Computed values

We ran PBEsol on HSE06 geometries on a nitrogen dopant on an oxygen site neighboring a calcium dopant on a hafnium site in baddeleyite-type HfO2 (charge -2, spin 1/2, on the O site with 4 Hf at a mean 2.20 Å, about C1 symmetry, nucleus: O with 4 Hf at 2.11 to 2.30 Å, 2.6 Å from the atom with the most spin) and found that its isotropic ¹⁷O HFCC is -11.4 MHz, its A_dip(¹⁷O) (A∥ = A_iso + 2A_dip) is -5.96 MHz and its atomic spin population (Voronoi partitioning) is 0.036 electrons.
We ran r2SCAN on HSE06 geometries on a gold dopant on a zirconium site in monoclinic ZrO2 (charge +2, spin 1/2, about C1 symmetry, nucleus: O with 3 Zr at 2.17 to 2.24 Å, with the most spin) (remark: in a test radical the isotropic part was over 25% off the all-electron value) and found that its isotropic ¹⁷O HFCC is -88.6 MHz and its A_dip(¹⁷O) (A∥ = A_iso + 2A_dip) is -110 MHz.
When a zirconium dopant on an aluminum site neighboring an yttrium dopant on an aluminum site in α-Al2O3 (charge 0, spin 1/2, about C3 symmetry, nucleus: O with 3 Al at 1.83 to 1.98 Å and 1 Zr at 2.05 Å, 2.05 Å from the atom with the most spin, mean of 3 alike) is calculated with PBEsol on HSE06 geometries, the isotropic ¹⁷O HFCC is 0.50 MHz, the A_dip(¹⁷O) (A∥ = A_iso + 2A_dip) is -2.68 MHz and the atomic spin population (Voronoi partitioning) is 0.031 electrons.